Calculated properties

Q: What does r2SCAN+rVV10 give for the band of the antisymmetric C-H stretch of CH3 bonded to N (the higher in wavenumber of 2 such; 6 modes per cell) at the reacting site after the step Zr-O-H* + Hf(NMe2)4 → Zr-O-Hf(NMe2)3* + HNMe2 (earlier: ZrCl4 binds at O-H and loses Cl as HCl, then H2O replaces the grafted group's Cl with OH, releasing HCl (three times)) on alpha-cristobalite SiO₂ (101) surface carrying 4.9 × 10¹⁴ single silanols/cm² (1.6 nm² cell) (remark: such values missed their lab check in r2SCAN+rVV10; the product may have lower forms)?
A: The harmonic vibrational frequency of the band's lowest mode is 3023 cm⁻¹ and the highest harmonic frequency in the band is 3095 cm⁻¹.